Calculated properties

Formula	System	Theory	Remark	ΔEa,app (covered − clean), with gas-phase reference states [eV]
reaction Ru(cymene)(chd)* + O* → Ru(cyclo[C(C(CH3)2)CHCHC(CH3)CHCH])(chd)* + OH* on Ru(0001) precovered with 7.5 O per nm²	1.59 nm² cell, chd: 1,3-cyclohexadiene, cymene: p-cymene	r2SCAN+rVV10//rev-vdW-DF2	the same calculation in rev-vdW-DF2 missed its lab check on clean surfaces' barriers; it binds differently on the clean surface; the clean surface's cell may differ in width	1.05
the reaction Rh(C2H4)2(Cp)* + O* → Rh(C2H4)2* + cyclo[CH(O)CHCHCHCH]* on Rh(111) precovered with 10.2 O per nm²	1.57 nm² cell	RPBE//rev-vdW-DF2	only an estimate, as no saddle converged; it binds differently on the clean surface; the clean surface's cell may differ in width; the clean surface's value is doubtful	1.36
reaction AlH3(N(CH3)3)* → AlH2(N(CH3)3)* + H* on Mo(110) precovered with 2.9 (CH3)3CN per nm²	lateral cell area: 1.75 nm²	rev-vdW-DF2	this method missed its lab check on clean surfaces' barriers; the clean surface's cell may differ in width	0.99
the reaction H2O* → OH* + H* on Ir(211) precovered with 1.6 (MeCp) per nm²	1.82 nm² cell	rev-vdW-DF2	this method missed its lab check on clean surfaces' barriers; the clean surface's cell may differ in width	0.02
H₂* → 2 H* on Si-terminated tetragonal MoSi₂(112) with 8.1 Cl atoms per nm² preadsorbed	lateral cell area: 1.24 nm²	r2SCAN+rVV10//rev-vdW-DF2	the same calculation in rev-vdW-DF2 missed its lab check on clean surfaces' barriers; the layer has a lower arrangement that the search missed; the surface itself rearranges; counts from the reactant's rearranged layer; may include a further rebuilding of the surface; DFT didn't follow the whole path; it binds differently on the clean surface	0.03